Computed values

Within r2SCAN meta-GGA, one N atom captured by the Pt monovacancy in PtAl2 [Fm-3m] (remark: not checked against measurements; the lowest interstitial has a host atom off its site, which may take a high barrier to reach; in the undisturbed crystal it would dissolve less, bind to vacancies much more strongly and perhaps move faster) is found to have a log10 of the vacancies per host atom needed to trap half of the N (100 °C) of -25.4, a log10 of the vacancies per host atom needed to trap half of the N (400 °C) of -14.2 and a log10 of the vacancies per host atom needed to trap half of the N (800 °C) of -8.9.